DFT results

| Formula | System | Functional | Remark | d$_{TS}$(H–C) of the bond formed in the reaction [Å] | d$_{TS}$(Si–C) of the bond cleaved in the reaction [Å] | d$_{TS}$(O–H) of the bond cleaved in the reaction [Å] | TS imaginary frequency (lower bound) [1/cm] | ΔE$_{ZPE}$‡ [eV] |
|---|---|---|---|---|---|---|---|---|
| amorphous SiO2 with 4.1 OH per nm² | reaction C8H11O2Si* + H* → C6H6 + C2H6O2Si* at a full inhibitor layer of trimethoxy(phenyl)silane (bound by SiPh(OMe)3 + H* → SiC8H11O2* + CH4O; 2.1 per nm²), 1.45 nm² cell | r2SCAN+rVV10 | one patch of a glass that a learned potential made; the slab has a lower form | 1.09 | 2.11 | 1.92 | 116 | -0.02 |